## clean α-Al$_2$O$_3$(0001), C atom (bonded to N and 3 C; C-N 1.50 Å, C-C 1.52 to 1.53 Å) of intact adsorbed W(NtBu)2(NMe2)2, adsorbed at a surface density of 0.73 × 10¹⁴ per cm²
PBEsol ΔSCF on r2SCAN+rVV10 geometries results
remark: not checked against measurements
core-level C 1s binding-energy shift (relative to C bonded to N and 3 C in gaseous W(NtBu)2(NMe2)2): 0.26 eV

## the reaction HN(CH3)2* → N(CH3)2* + H* on Ru(0001)
optB88-vdW//rev-vdW-DF2 results
remark: not checked against measurements
energy of reaction with all species adsorbed separately: -0.13 eV

## amorphous In-Ga-Zn oxide (In:Ga:Zn = 1:4:1), O atom (bonded to 1 In and 1 Ga at 1.80 to 2.03 Å), defect-free, quenched sample 2
DFT-r2SCAN results
remark: such values missed their lab check; a learned potential made the glass
¹⁷O quadrupole coupling constant (C_Q): 5.14 MHz
quadrupolar asymmetry parameter η$_Q$: 0.52

## cubic molybdenum (Mo) (Im$\bar{3}$m), substitutional Ca (Ca$_{\mathrm{Mo}}$)
RPBE + defect scattering theory results
dilute-limit defect resistivity per at.%: 3.70 μΩ cm per at.%

## O-vacancy defect near the interface of an amorphous HfO$_2$ film on amorphous InGaZn$_4$O$_7$, d = 2.7 Å from interface 1 into a-InGaZn$_4$O$_7$, first shell 1 Ga / 3 Zn
HISS results
remark: one site in one model; one charge is only metastable; the glass itself may hold the carrier; includes a wider rearrangement of the stack; not converged with the cell's size; a lower structure may be missing; the same calculation in HSE06 missed its lab check
ε(+2/+1) − E$_{VBM}$, a-InGaZn$_4$O$_7$: 4.22 eV
ε(+2/0) − E$_{VBM}$, a-InGaZn$_4$O$_7$: 3.50 eV

## dissociation of ScHCl$_2$ into ScHCl and Cl in the gas phase
r2SCAN-D4//ωB97X-D3(BJ) results
remark: not checked against measurements
BDE(0 K): 5.27 eV

## Y-doped polar orthorhombic HfO$_2$ (Pca2₁) with Y on 6.25% of cation sites and charge-compensating vacancies on 1.56% of O sites, (001) thin film under -3% biaxial strain, one quasirandom Hf$_{30}$Y$_2$O$_{63}$ supercell
DFT-r2SCAN results
remark: not checked against measurements
unit-cell parameter a: 5.103 Å
b: 4.894 Å
c lattice parameter: 5.192 Å

## tBuNH2 adsorbed on Si(100)-(2×1), with one H on each dimer atom, coverage 0.85 per nm², intact
r2SCAN+rVV10 results
surface distortion energy: 0.01 eV
adsorbate distortion energy: 0.00 eV
adsorbate-surface interaction energy E$_{int}$ at the adsorbed geometry: -0.33 eV
E$_c$^nl contribution to E$_{ads}$: -0.20 eV

## zinc blende gallium antimonide, interstitial P atom (P$_{\mathrm{i}}$)
DD-RSH-CAM results
remark: an unsure finite-size correction; not converged with the cell's size; a lower state may be missing; spin-orbit coupling matters here, and is left out; a charge may not be stable; this method missed its lab check
(+/0) charge transition level above the VBM: 0.38 eV
(+/0) charge transition level below the CBM: 0.63 eV
(0/-) charge transition level above the VBM: 0.45 eV
(0/-) charge transition level below the CBM: 0.56 eV

## interstitial O in amorphous In-Ga oxide (In:Ga = 1:2), at a site where it rests at charge 0 as a peroxide ion, with O bonded to Ga at 1.95 Å, In at 2.36 Å, and O bonded to Ga at 1.91 Å, In at 2.17 Å
HISS results
remark: a learned potential made the glass; not checked against measurements, and a related check on crystals missed; a single hole may be bound too weakly; one site in one model; includes a lasting rearrangement of the glass
(0/-) charge transition level below the CBM: 1.59 eV
(-/2-) charge transition level below the CBM: 1.94 eV
(0/-) charge transition level above the VBM: 2.19 eV
(-/2-) charge transition level above the VBM: 1.84 eV

## neutral H atom interacting with a neutral Re atom in vacuum, lowest state found, E$_{int}$/V$_{nn}$, with V$_{nn}$ the nuclear repulsion energy
scalar-relativistic r2SCAN results
remark: not checked against measurements
φ(r = 0.3 Å): 0.140
φ(r = 0.35 Å): 0.112
φ(r = 0.4 Å): 0.0912

## an O vacancy in amorphous In-Zn oxide (In:Zn = 1:2), 156-atom sample no. 4, Fermi level at the conduction band minimum, against ½O2
DD-PBE0 results
remark: a learned potential made the glass; not checked against measurements
E$_f$ + E$_m$ (lowest formation energy, long-range migration barrier), q = +2: 3.10 eV

## imidazole adsorbed on hydroxylated monoclinic ZrO2(-111), with 4.5 bridging OH per nm², undissociated, 0.75 molecules/nm²
rev-vdW-DF2//r2SCAN+rVV10 results
remark: not checked against measurements
E$_{ads}$ (negative for stable adsorption): -1.18 eV

## gaseous Mo(NtBu)F2, name: (tert-butylimido)difluoromolybdenum
r2SCAN-D4//ωB97X-D3(BJ) results
remark: not checked against measurements
VIE: 8.12 eV
adiabatic ionisation potential (AIP): 7.63 eV
EA (vertical): 1.00 eV
adiabatic electron affinity (AEA): 1.10 eV
vertical detachment energy of the anion: 1.14 eV

## near-interface O vacancy in Si$_4$O$_5$N$_2$/Si(001), 0.3 Å into the amorphous Si4O5N2 from interface 1, total charge 0, reaction: Si-Si + H2 → Si-H + H-Si
r2SCAN+rVV10 results
remark: one path at one site in one model; not checked against measurements
E$_{IS}$ − E(site⁰) − E(H$_2$, gas): 0.47 eV
saddle-point energy relative to the neutral site and H$_2$ at infinite separation: 1.88 eV
energy of the reaction-path end point relative to the neutral site and H$_2$ at infinite separation: -0.31 eV

## gaseous SnCl4, name: tin tetrachloride
ωB97M-V//ωB97X-D3(BJ) results
chlorine 3p content of the orbital vacated by vertical electron removal: 100 %
RMS radius of the vertically ionized orbital: 2.2 Å

## an isolated pair of neutral Mn and Sr atoms, lowest electronic state found, head-on collision, by centre-of-mass energy
scalar-relativistic MP2 results
remark: not checked against measurements; far from CCSD(T), as second order isn't enough
r$_{min}$ at 30 eV: 1.272 Å

## vacuum-separated HfO$_2$ (100) slab containing 8 cation planes and constructed from the cubic structure (space group Fm-3m), clean slab with symmetry constraints
r2SCAN+rVV10 results
remark: not checked against measurements; keeps its phase only while its symmetry is held
surface stress f$_{xx}$ (x along the 5.04 Å cell edge, tensile > 0): -7.11 N/m
surface stress σ$_s$ perpendicular to the 5.04 Å cell vector (negative if compressive): -0.92 N/m
shear surface stress abs(f$_{12}$) (axis 1 along the 5.04 Å lattice vector): 0.00 N/m

## hydroxylated α-cristobalite SiO$_2$(101) (single silanols, 4.9 OH/nm²), Cl atom (in ClH3MoO3; bonded to Mo) of the adsorbed product of the step O-MoCl2(OH)2* + H2O → O-MoCl(OH)3* + HCl (earlier: MoCl5 binds at O-H and loses Cl as HCl, then H2O replaces the grafted group's Cl with OH, releasing HCl (twice)), adsorbed at a surface density of 0.61 × 10¹⁴ per cm²
r2SCAN ΔSCF on r2SCAN+rVV10 geometries results
remark: its lab check passed, but had no case like this; the product may have lower forms
Cl 2p3/2 XPS binding energy referred to the vacuum level of the surface before adsorption and calibrated to a single measured peak: 204.01 eV

## aluminum-doped wurtzite Ga$_{0.75}$Sc$_{0.25}$N (25% of cation sites), fully relaxed, single Ga$_{24}$Sc$_{12}$Al$_{12}$N$_{48}$ SQS, single domain
DFT (LDA) results
remark: not checked against measurements
elastic constant C$_{11}$: 311 GPa
elastic constant C$_{12}$: 150 GPa
elastic constant C$_{13}$: 128 GPa
elastic constant C$_{33}$: 259 GPa
elastic constant C$_{44}$: 85 GPa

## CaO → Ca + O (gas phase)
PBE0-D3(BJ)//ωB97X-D3(BJ) results
remark: not checked against measurements
BDE(0 K): 4.07 eV

## fluorite AuAl2(110) roughened by a half-monolayer strip of its own atoms between two straight steps, step-step distance approx. 12.0 Å, in-plane cell area 102 Å²
LAK + Boltzmann transport results
remark: the same calculation in r2SCAN missed its lab check on pure metals; the bare face reconstructs in this cell
non-specularity 1 − p of electron scattering (0 if specular): 0.479
thickness-normalized surface resistivity contribution, Δρ·t per surface, thick film, current-direction average: 8.52 μΩ cm nm
size-effect resistivity increase × thickness for one surface (thick film, J ∥ [1$\bar{1}$0], J ∥ steps): 6.47 μΩ cm nm
thick-film resistivity increase times thickness per surface for current along [001], perpendicular to the steps: 10.62 μΩ cm nm

## neutral Ga atom interacting with a neutral Ir atom in vacuum, b = 0 trajectory on the lowest electronic state found, as a function of relative translational energy
scalar-relativistic MP2 results
remark: not checked against measurements; lacks spin-orbit coupling, which matters here
r$_{min}$ at 1 eV: 1.754 Å
r$_{min}$ at 3 eV: 1.690 Å
r$_{min}$ at 10 eV: 1.553 Å
r$_{min}$ at 30 eV: 1.366 Å
r$_{min}$ at 100 eV: 1.121 Å

## rutile tin dioxide (P4$_2$/mnm), interstitial W atom (W$_{\mathrm{i}}$)
DFT-HSE06 results
remark: a lower state may be missing; spin-orbit coupling matters here, and is left out; less sure for a partly filled d or f shell; a charge may not be stable; the host's gap may be too narrow; the guest may have taken a host atom's site; this method missed its lab check
(5+/4+) charge transition level above the VBM: 1.13 eV
(5+/4+) charge transition level below the CBM: 1.74 eV

## reaction [Bi(H$_2$O)$_8$]³⁺ + CH$_2$N$_5$⁻ ⇌ [Bi(CH$_3$N$_5$)(OH)(H$_2$O)$_4$]²⁺ + 3 H$_2$O in aqueous solution, ligand, in any protonation state: 5-aminotetrazolate
r2SCAN-D4/SMD//B3LYP-D4 with 12 explicit outer waters results
remark: the same calculation in ωB97M-V/SMD missed its lab check; the method's mean absolute error on like measurements is 1.9 log units
log stability constant (log₁₀ K) at 25 °C: 3.4

## zinc blende boron phosphide (F$\bar{4}$3m), F-on-P substitution (F$_{\mathrm{P}}$), charge state 0, optimized geometry with off-center F, 1E20 defects/cc
HSE06 (partly with r2SCAN force constants) + T-matrix and Boltzmann transport results
remark: the same calculation in r2SCAN missed its lab check; from a small supercell, whose images affect the defect strongly
phonon thermal conductivity at 200 K: 223 W/m·K
phonon thermal conductivity at 400 K: 111 W/m·K
phonon thermal conductivity at 600 K: 83.1 W/m·K

## the gas-phase dissociative ionization e⁻ + SiF4(NH3) → SiF4⁺ + NH3 + 2 e⁻
r2SCAN-D4//ωB97X-D3(BJ) results
remark: not checked against measurements
thermodynamic threshold energy at 0 K: 15.07 eV

## NH$_2$ adlayer on the Si-terminated (10$\bar{1}$1) surface of hexagonal MoSi$_2$, cell cross-section 1.07 nm^2
rev-vdW-DF2 results
remark: the surface itself rearranges; lies above a mixture of thinner and denser layers in rev-vdW-DF2
work function of the adsorbate-covered surface at 5.6 per nm²: 2.71 eV
average net Bader charge on each adsorbate at 5.6 nm^-2: -0.76 e

## Si substituting for Co at the coincidence interface of Si-terminated CoSi2(111) with N-terminated WC-type TaN(0001), Co-site antisite 1.4 Å from the interface, one per 0.86 nm², 7:12 cell match, 10.9° rotation, TaN strain -2.2% and -2.2%
DFT-r2SCAN results
remark: not checked against measurements; an idealized interface, with no sites tried inside the TaN; a lower structure may exist; the clean interface may be only metastable
E$_{seg}$ relative to a substitutional site in bulk CoSi$_2$ (negative if bound): 0.04 eV

## a-InGaZnO$_4$ (cooling rate 270 K/ps), Zn atom (bonded to 4 O; to 5 O without the defect; 1.73 Å from the defect) at an O vacancy holding one H (charge -1; as H on metal; the missing O was bonded to 2 In and 1 Ga; nearest metals Zn at 1.7 Å, In at 2.0 Å, In at 2.5 Å, Zn at 3.0 Å and Ga at 3.5 Å)
LAK on r2SCAN geometries results
remark: such values missed their lab check; a learned potential made the glass; it may ionize in a larger cell; metals trap two of the electrons, and in HSE06 such forms are almost never as stable as charge +1
⁶⁷Zn NQCC (C_Q): -20.7 MHz

## SiH$_2$Cl$_2$ adsorbate on a Sc/Si-terminated ScSi(010) slab (bulk axes c < a < b)
rev-vdW-DF2 results
remark: this method missed its lab check on binding energies; some starts fell apart, so it may be short-lived
harmonic free energy of adsorption at 10 Pa and 200 °C: -1.16 eV
harmonic free energy of adsorption at 10 Pa and 300 °C: -0.92 eV
harmonic free energy of adsorption at 10 Pa and 400 °C: -0.69 eV

## aluminum nitride (AlN) (P6$_3$mc), ordered Y-for-Al substitution (1 per 2 Al sites), wurtzite, charge-neutral AlYN$_2$ cell, space group P3m1, Y occupying entire (0001) planes, (10$\bar{1}$0)[$\bar{1}$2$\bar{1}$0] shear with all other stress components relaxed
DFT-r2SCAN results
length of the most stretched Al–N bond at 14% shear strain: 2.214 Å
length of the most stretched Al–N bond at 15.7% shear strain: 2.252 Å
length of the most stretched Al–N bond at 17.5% shear strain: 2.290 Å
length of the most stretched Al–N bond at 21% shear strain: 2.453 Å